At the r2SCAN meta-GGA level, Sc3Zr2Zn3 [Immm] shows a reflectance (450 nm) of 51 %, a reflectance (550 nm) of 56 %, a reflectance (633 nm) of 53 % and a reflectance (650 nm) of 53 %. At the r2SCAN meta-GGA level, LuIrZn4 [F-43m] shows an electrons per atom (filled shells, Lu 5d) of 3.0, a band centre from the valence band top (filled shells, Lu 5d) of -3.29 eV, an electrons per atom (filled shells, Lu 4f) of 14, a band centre from the valence band top (filled shells, Lu 4f) of -4.89 eV, an electrons per atom (filled shells, Ir 5d) of 8.3 and a band centre from the valence band top (filled shells, Ir 5d) of -2.65 eV.